DFT results

4H-SiC [P63mc], point defect Mo_Si, 4H, Si(k) site, neutral charge state, 2 unpaired electrons, defect concentration 1×10²⁰ cm⁻³ by PBEsol (partly with r2SCAN force constants) + T-matrix and Boltzmann transport (remark: the same calculation in r2SCAN missed its lab check; leaves out scattering by the defect's spin or reorientation; from a small supercell, whose images affect the defect strongly) => mean inverse phonon lifetime at 2 THz from the defect mass difference alone 0.59 ns⁻¹, mean inverse phonon lifetime at 3 THz from the defect mass difference alone 4.2 ns⁻¹, mean inverse phonon lifetime at 4 THz from the defect mass difference alone 25 ns⁻¹, mean inverse phonon lifetime at 6 THz from the defect mass difference alone 300 ns⁻¹, mean inverse phonon lifetime at 8 THz from the defect mass difference alone 75 ns⁻¹, mean inverse phonon lifetime at 12 THz from the defect mass difference alone 59 ns⁻¹
C [Fd-3m], La on C's site, charge +1, no free-carrier scattering, 1e20 defects/cm³ by PBEsol (partly with r2SCAN force constants) + T-matrix and Boltzmann transport (remark: the same calculation in r2SCAN missed its lab check on dopants that give free carriers; from a small supercell, whose images affect the defect strongly) => mean inverse phonon lifetime at 4 THz from the defect mass difference alone 11 ns⁻¹, mean inverse phonon lifetime at 6 THz from the defect mass difference alone 360 ns⁻¹, mean inverse phonon lifetime at 8 THz from the defect mass difference alone 510 ns⁻¹, mean inverse phonon lifetime at 12 THz from the defect mass difference alone 85 ns⁻¹, mean inverse phonon lifetime at 16 THz from the defect mass difference alone 57 ns⁻¹, mean inverse phonon lifetime at 24 THz from the defect mass difference alone 80 ns⁻¹